C10H8Br2Cl2As2Pt (P-1) by r²SCAN (remark: doubtful: it includes the strain energy of another functional's geometry) -> ΔEf -0.04 eV/atom
Fe5Sc (P6/mmm, #191) by MS-B86bl (remark: doubtful: it includes the strain energy of another functional's geometry) -> ΔEf -0.01 eV/atom
Ag7Ni3 (C2/m, #12) by PBEsol -> ΔEf 0.19 eV/atom
PdSnZr6 (P3, #143) by HSE06 -> ΔEf -0.38 eV/atom
MoS8Sn2W (P3m1, #156) by r²SCAN (remark: doubtful: it includes the strain energy of another functional's geometry) -> ΔEf -0.45 eV/atom
Ta6VCrMn8 (I4/mmm) by HSE06 -> ΔEf 0.57 eV/atom
CoSiTa (F-43m, #216) by LDA -> ΔEf -0.74 eV/atom
As7Ga2In2Sc3 (I4mm, #107) by vdW-DF-C09 (remark: doubtful: it includes the strain energy of another functional's geometry) -> ΔEf -0.60 eV/atom